Calculations on NiPbC2O6 (#166) with B1WC yield a calculated band gap of 3.7 eV. In experiments on unstrained GeO2 (hexagonal, quartz type, P3121), the band gap is 6.6 eV. Calculations on alpha-quartz GeO2 (+1.5% uniaxial strain along [1-100]) with r²SCAN yield a calculated smallest direct gap of 4.121 eV. With PBEsol, we obtain for ReKF6 (#225) (+3% uniaxial strain along [110]) (remark: doubtful: the average over energy may be far from the value at the Fermi level itself, and can even change the other way) a density of states within about 0.2 eV of the Fermi level of 1.018 states/eV per atom. Calculations on KAg2AsCl6 (R3) (on the lattice of KAg2SbCl6) with HSE06 yield a calculated smallest direct gap of 4.057 eV. Calculations on K2Ti4O9 (C2/m) (at 16 GPa) with r2SCAN+D3(BJ) yield a volume of 11 Å³/atom. With PBEsol, we obtain for Cu4NiU (#216) a volume of 13 Å³/atom. Calculations on GaInSc2N4 (#38) with PBEsol yield a volume of 14 Å³/atom. Calculations on CaMnCl5 (C2/c) with PBEsol yield a density of states within about 0.4 eV of the Fermi level of 0.215 states/eV per atom, a spin polarisation near the Fermi level of 99.00 % and a largest spin moment on one atom of 3.569 μB. With HSE06, we obtain for NbHfSrNaO6 (#131) a calculated band gap of 3.9 eV. With optB88-vdW, we obtain for GaHf2N (#166) (-0.5% uniaxial strain along [11-20]) a density of states within about 0.2 eV of the Fermi level of 0.350 states/eV per atom and a mean Fermi velocity of 5.135 10⁵ m/s. Measurements on VYO4 (I41/amd) find an optical gap of 4.0 eV (approximate absorption edge). With TPSS, we obtain for scheelite-type VYO4 a calculated smallest direct gap of 2.990 eV. In the lab, N (Pa-3) shows a = 5.66 Å (cubic) and a density of 1.026 g/cm³ (face-centred cubic, single crystal). Calculations on N (#205) with r2SCAN+D3(BJ) yield a lattice constant a of 5.406 Å and a density of 1.178 g/cm³. With PBEsol, we obtain for Co7Mn (#225) (-1% biaxial strain in the (001) plane) a net moment of 1.4 μB/atom. Calculations on Ga3In5As5Sb3 (#160) (+1.2% biaxial strain in the (0001) plane) with r²SCAN yield a lattice constant a of 4.382 Å, a lattice constant c of 84.77 Å, a density of 5.382 g/cm³, a mean distance to the nearest neighbour of 2.623 Å, a longest distance from As to its first shell of neighbours of 2.671 Å and a strain normal to the (0001) plane of -0.672 %. Calculations on TiAl7 (Fm-3m) with HSE06 yield a calculated band gap of 0.0 eV. Calculations on C6H6N2O4S (#9) with HSE06+D3 yield a calculated band gap of 3.9 eV. With rev-vdW-DF2, we obtain for Cd5MgSe2Te4 (#156) a mean electron mass of 0.07 m_e. With r²SCAN, we obtain for Mg3V2Se8 (R-3m) a volume of 25 Å³/atom. With SevenNet-l3i5 (machine-learned potential), we obtain for ScNdAs (#139) (remark: without LO-TO splitting) a top optical phonon of 245 cm-1. With HSE06, we obtain for VW2Se4Te2 (#156) (remark: doubtful: it includes the strain energy of another functional's geometry) an energy of formation of -0.5 eV/atom. With HSE06, we obtain for Sc2MnAgC (P4/mmm) (remark: not the ground state; doubtful: it includes the strain energy of another functional's geometry) an energy of formation of -0.3 eV/atom. With LDA, we obtain for C6Cl2N2S4 (#14) (at 2 GPa) a hole mass (harmonic mean over directions) of 2.000 m_e. Calculations on TiVB2 (Amm2) with HSE06 (remark: doubtful: it includes the strain energy of another functional's geometry) yield an energy of formation of -1.0 eV/atom. With PBEsol, we obtain for Fe3As (#221) a lowest optical phonon at the zone centre (negative if imaginary) of 134.7 cm⁻¹. With r2SCAN+rVV10, we obtain for In2Mg3O6 (#160) a volume of 13 Å³/atom. With PBEsol, we obtain for TlAgNa2F6 (#146) (at 7.5 GPa) a mean electron mass of 0.56 m_e. Calculations on Ag2TcFCl5 (I4mm) (on the lattice of K2TcFCl5) with PBEsol yield a density of states within about 0.2 eV of the Fermi level of 1.045 states/eV per atom. Calculations on Ta4V2Ge5 (Ibam) with HSE06 yield a calculated band gap of 0.0 eV. Calculations on GaAgPd4 (#65) with HSE06 yield a calculated band gap of 0.0 eV. Calculations on ZnCdCa2O2S2 (#156) with HSEsol yield a calculated band gap of 3.0 eV. Calculations on In2Ga2P3As (P3m1) with LDA (remark: doubtful: it includes the strain energy of another functional's geometry) yield an energy of formation of -0.2 eV/atom. With PBEsol, we obtain for Hg3CdSTe3 (#38) (+1% biaxial strain in the (001) plane) a calculated band gap of 0.0 eV.